MgGeNb2O8 (Cm), neutral niobium-site vacancy (VNb) (site 1 of 2), calculated in a cell of 36 atoms
functional: PBEsol0
calculated gap between filled and empty levels: 1.482 eV
net spin moment of the cell: 5 μB
largest spin moment on one atom: 1.286 μB

Cd2Sn2As3Sb (C2), Se substituting for As (site 1 of 2), 1 in 12
functional: DFT (LDA)
remark: doubtful: it includes the strain energy of another functional's geometry
substitution energy: -0.23 eV

Ni2H (10-11) surface (P-3m1), d_slab = 9.6 Å
functional: DFT-r2SCAN
distance between the film's outermost nuclei: 8.595 Å
shortest distance between two atoms: 1.732 Å

Cu11NiLa (P-1), neutral nickel antisite on the copper site (NiCu) (next to 8 Cu and 2 Ni), vs. pure elements, 26 atoms/cell
functional: r²SCAN+rVV10
defect formation energy: -0.02 eV

Sn4S3Se3Te2 (Pm), arsenic dopant on a sulfur site (AsS) (site 3 of 3), substituted fraction x = 1/6
functional: HSE12s
density of states within about 0.4 eV of the Fermi level: 0.158 states/eV per atom

W5As4 (110) surface (I4/m), d_slab = 20.3 Å
functional: DFT-r2SCAN
surface energy: 1.08 J/m²

Fr2MoOCl5 (I4mm), (100) surface, 3.6 Å film
functional: DFT-PBEsol
electron affinity: 4.29 eV

TiAlN2 (R-3m), (11-20) surface, 8.7 Å film
functional: MEAM (force field)
surface energy: 2.61 J/m²

Bi2O2Se (I4/mmm), Be substituting for Bi, 1 in 10
functional: DFT-PBEsol
remark: doubtful: the moment doesn't fit the electron count, so bands are partly filled on this k-mesh
net spin moment of the cell: 0.700 μB
largest spin moment on one atom: 0.117 μB

HfPbO3 (R3m), neutral oxygen-site vacancy (VO), vs. pure elements, 35 atoms/cell
functional: DFT-PBEsol
defect formation energy: 5.15 eV

WMo3Se6Te2 (Imm2), neutral W-on-Se antisite (site 1 of 3), 24-atom cell
functional: r²SCAN+rVV10
net spin moment of the cell: 2 μB
largest spin moment on one atom: 1.145 μB

CuMgAs (10-10) surface (P63mc), d_slab = 17.7 Å
functional: BEEF-vdW
remark: doubtful
work function: 4.69 eV

SrAg2Zn (R3m)
functional: r²SCAN+rVV10
volume: 23.8 Å³ per atom

Cu4Pd (C2/m)
functional: MEAM (force field)
elastic constant C44: 79.04 GPa
Poisson's ratio (Hill average): 0.354
longitudinal speed of sound in a polycrystal: 4.720 km/s
transverse speed of sound in a polycrystal: 2.244 km/s
elastic Debye temperature: 328.7 K

Zn3Cu2AuHf3 (P31m)
functional: DFT (LDA)
density of states within about 0.4 eV of the Fermi level: 0.603 states/eV per atom

Zn4Mg4S5Te3 (P3m1), bismuth dopant on a tellurium site (BiTe) (site 3 of 3), substituted fraction x = 1/9
functional: DFT-PBEsol
remark: doubtful
net spin moment of the cell: 0.124 μB
largest spin moment on one atom: 0.030 μB

Cd3Zn5S2Se4Te2 (Cm)
functional: DFT (LDA)
remark: doubtful: it includes the strain energy of another functional's geometry
energy of mixing from Cd4SSe2Te and Zn4SSe2Te in the Amm2 structure: 17.86 meV/atom

Co4LaCaP4 (101) surface (P4/mmm), d_slab = 7.1 Å
functional: vdW-DF-C09
work function: 4.21 eV

CuSr (C2/m)
functional: DFT-PBEsol
volume: 29.7 Å³ per atom

Mg2YPd4Al (R-3m), (11-20) surface, 11.3 Å film
functional: HISS
density of states within about 0.2 eV of the Fermi level: 0.382 states/eV per atom

Bi2In2Au3AgSn2 (P3m1)
functional: PET-MAD-S 1.6 (machine-learned potential)
highest zone-centre vibration of the computed cell: 163.8 cm⁻¹

PtMgBaGe2 (I-4m2)
functional: DFT-r2SCAN
energy of formation: -0.66 eV per atom

NiHf2P (010) surface (P21/m), d_slab = 7.1 Å
functional: MS0
density of states within about 0.2 eV of the Fermi level: 0.778 states/eV per atom

L12 Pd3Fe, manganese dopant on an iron site (MnFe), substituted fraction x = 1/8
functional: PBEsol+DMFT
largest lasting moment of a d shell in the paramagnet: 4.075 μB
largest instantaneous moment of a d shell: 4.157 μB

CrTiHf2C4 (010) surface (C2/m), d_slab = 7.8 Å
functional: DFT-r2SCAN
remark: doubtful
work function: 3.60 eV

PtSn3S5Te3 (Cm), neutral sulfur-site vacancy (VS) (site 5 of 5), vs. pure elements, 24 atoms/cell
functional: rVV10
defect formation energy: 0.81 eV

Al5CuMn4 (P4/mmm)
functional: MACE-MPA-0 (machine-learned potential)
remark: without LO-TO splitting
top optical phonon: 303 cm⁻¹

WO3 (Pbcn), magnesium dopant on a tungsten site (MgW), substituted fraction x = 1/8
functional: DFT-r2SCAN
remark: doubtful: the run may have ended in a false, metastable or unconverged electronic or spin state
substitution energy: 8.13 eV

GaPdNb (110) surface (I4mm), d_slab = 10.2 Å
functional: HISS
work function: 4.30 eV

CaBaTe4 (100) surface (P4/nbm), d_slab = 3.4 Å
functional: DFT-PBEsol
ionization potential: 4.55 eV

NbTa7N4 (P3m1)
functional: DFT-r2SCAN
lattice constant a: 3.086 Å
lattice constant c: 19.50 Å

AgNiO2, (100) film, about 10 Å thick (on the ordered crystal's own axes), with Se for the outermost O
functional: HISS
remark: doubtful: the k-mesh, or the interpolation on it, may be too coarse
largest spin moment on one atom: 1.386 μB